Calculated properties

Calculations on the elementary step SiH3SiH* + * → SiH3* + SiH* on Si-terminated Mo3Si(110) with rev-vdW-DF2 yield a TS bond distance of the cleaving Si–Si bond of 3.71 Å, an imaginary frequency of the transition state (magnitude, rigid slab) of 108 1/cm, a net Bader charge of the adsorbate at the transition state of -0.30 e and a zero-point energy contribution to the forward activation barrier of -0.02 eV. With r²SCAN on HSE06 geometries, we obtain for the vacancy neighboring an O interstitial (V(Si)–O(i)) in Si-I (charge +1, spin 1/2, about C2v symmetry, nucleus: Si with 3 Si at 2.32 to 2.33 Å, with the most spin, mean of 2 alike) (remark: the isotropic part lacks core polarization) a ²⁹Si isotropic hf coupling (A_xx + A_yy + A_zz)/3 of -115 MHz and an anisotropic ²⁹Si hyperfine constant b (A∥ = a + 2b) of -38.4 MHz. With rev-vdW-DF2, we obtain for a 3-atom Al cluster on 4H-SiC(0001), with one H on each top Si atom (unreacted with the surface) (remark: the same calculation in r2SCAN+rVV10 missed its lab check; the flat form isn't level) an energy of the heaped or upright form less the flat-lying form of -0.03 eV. Calculations on an In atom (neighbours O at 2.10, 2.11, 2.14 and 2.18 Å; nearest metal Zn at 2.81 Å; 2.06 Å from the defect) with the most spin in its sphere at an O vacancy (charge +1; the missing O was bonded to 3 In and 1 Zn; nearest metals Zn at 1.9 Å, In at 2.1 Å, In at 2.4 Å, In at 2.7 Å and Zn at 3.6 Å) in amorphous oxide with a metal composition of In:Ga:Zn = 1:1:2 with DFT (r2SCAN) (remark: a learned potential made the glass; it may ionize in a larger cell; this form is never the stable one in HSE06) yield a site-projected s spin magnetisation (PAW sphere) of 0.111 electrons, a spin-up minus spin-down p occupancy of the atom's PAW sphere of 0.057 electrons and a d spin density integrated over the atom's PAW sphere of 0.007 electrons.